First-principles data

compound, space group, case, method, remark, result
Hf₂NbS₈Zr, #6, -, r²SCAN+D3(BJ), -, atomic volume 22 Å3/atom
AsCuIn₂Se₂ (100) surface, #119, t_film = 8.4 Å, GAM, -, electron affinity χ 4.3 eV
NbPd₅Zn, #123, -, r²SCAN, -, lattice parameter a 3.981 Å; lattice parameter c 6.910 Å
Al₅MoTi₂, #123, "neutral Ti-on-Al antisite (next to 8 Al and 4 Mo), 32-atom cell, μ_i = μ_i(pure element)", rev-vdW-DF2, doubtful: it includes the strain energy of another functional's geometry, E_form -0.5 eV
In₂Pd (010) surface, #70, t_film = 9.8 Å, BEEF-vdW, -, density of states within about 0.2 eV of the Fermi energy 0.374 states/eV per atom
GaPd₂Y, #62, -, r²SCAN+SOC, doubtful: it includes the strain energy of another functional's geometry, E_form -0.9 eV atom⁻¹
NaRhSe2, R-3m, -, GW (G0W0 from r²SCAN), -, calculated maximum gap around the Fermi energy 1.331 eV; calculated electronic gap between occupied and empty levels 1.331 eV
Rb₂SnSrTe₄ (001) surface, #121, t_film = 15.9 Å, PBEsol+D3(BJ), doubtful: it includes the strain energy of another functional's geometry, specific surface energy 0.7 J m-2
Cl₂SiSr₃ (100) surface, #71, t_film = 12.2 Å, HISS, -, calculated min. direct gap 0.666 eV
NiPd₅ (101̄0) surface, #155, t_film = 5.4 Å, r²SCAN, -, density of states within about 0.2 eV of the Fermi energy 1.112 states/eV per atom; near-E_F spin polarization -64.23 %; largest local magnetic moment (spin contribution) 1.331 μ_B
AgAl₃P₂Te₂, #115, -, HISS, -, calculated bandgap 1.5 eV
Al₃Co₂ (101) surface, #139, t_film = 8.6 Å, HSE, doubtful: it includes the strain energy of another functional's geometry, specific surface energy 2.2 J m-2
scheelite-type barium tungsten oxide, #88, "Ir incorporated on the W sublattice, 1 of 4 replaced", DFT-LDA, -, total spin moment m_s of the cell 1 μ_B; largest local magnetic moment (spin contribution) 0.424 μ_B
NaORb (100) surface, #129, t_film = 10.1 Å, r²SCAN, -, electron affinity χ 1.1 eV
titanium(III) nitride (TiN), -, "Ba incorporated on the Ti sublattice, 1 of 27 replaced", r²SCAN+D3(BJ)-ATM, -, ΔE_sub 8.9 eV
As₂Au₄Ba (100) surface, #12, t_film = 8.0 Å, GGA-PBEsol, -, work function φ 4.4 eV